Simulation summary

According to HSE06 hybrid DFT, a Li dopant on an Al site (LiAl) in wurtzite aluminum nitride (P6₃mc) (charge -1, spin 1/2, about C3v symmetry, nucleus: N with 3 Al at 1.82 to 1.85 Å and 1 Li at 1.95 Å, 3.34 Å from the atom with the most spin, mean of 3 alike) (remark: the sign means little, as η is near 1) has a ¹⁴N quadrupole coupling constant e²qQ/h of -0.59 MHz and a η_EFG of 0.92. At the r²SCAN on HSE06 geometries level, Cd on Ga's site next to Mn on Ga's site in wurtzite GaN (P63mc) (charge +1, spin 1, about Cs symmetry, nucleus: N with 1 Mn at 1.74 Å, 2 Ga at 2.01 Å and 1 Cd at 2.28 Å, 1.74 Å from the atom with the most spin) shows a ¹⁴N quadrupole coupling constant e²qQ/h of 0.90 MHz and a net spin within the atom's Voronoi cell of 0.001 electrons.